First-principles data

Calculations on an interstitial Si atom in zinc-blende boron phosphide [F4̄3m, #216] (neutral) with r²SCAN + T-matrix and Boltzmann transport (remark: this method missed its lab check) yield a phonon thermal conductivity at 300 K and a defect density of 1 × 10¹⁷ cm⁻³ of 469 W/m-K, a lattice thermal conductivity at 300 K for a defect concentration of 1 × 10¹⁸ cm⁻³ of 443 W/m-K, a 300 K lattice thermal conductivity at a defect density of 1E19 cm-3 of 329 W/m-K, a κ_latt(300 K) at a defect concentration of 1×10²⁰ cm⁻³ of 163 W/m-K and a lattice thermal conductivity at 300 K for a defect concentration of 1 × 10²¹ cm⁻³ of 61.8 W/m-K.

With r²SCAN+SOC, we obtain for Rh₃YSi₂ [Imma, #74] (r2SCAN structure, axes c < a < b) a ρλ along the a axis at constant λ of 21.2 ×10⁻¹⁶ Ω m², a ρλ along the b axis at constant λ of 60.5 ×10⁻¹⁶ Ω m², a ρ₀λ product along c (constant mean free path approximation) of 61.6 ×10⁻¹⁶ Ω m² and a ρλ (constant λ, from direction-averaged σ) of 37.5 ×10⁻¹⁶ Ω m².

With r²SCAN+rVV10//rev-vdW-DF2, we obtain for Mo(111) with adsorbed cyclo-CH₂CH₂CH₂CH₂CH₂ (remark: the same calculation in rev-vdW-DF2 missed its lab check on binding energies) a Gibbs adsorption energy within the harmonic approximation at 200 °C and 10 Pa of 0.45 eV, a Gibbs adsorption energy within the harmonic approximation at 300 °C and 10 Pa of 0.68 eV and a Gibbs adsorption energy within the harmonic approximation at 400 °C and 10 Pa of 0.91 eV.

With HISS, we obtain for N_O in amorphous In-Ga-Zn-O (In:Ga:Zn = 1:2:1) (mean over sites) (remark: a learned potential made the glass; not checked against measurements, and a related check on crystals missed; the sites that gave a value needn't be typical) a ΔE_rxn of O vacancy filling (½N₂ reference, charge 0 → -1, E_F = E_C, negative when favored) of -0.47 eV and a ΔE_rxn of O vacancy filling (½N₂ reference, charge +2 → -1, E_F = E_C, negative when favored) of -1.46 eV.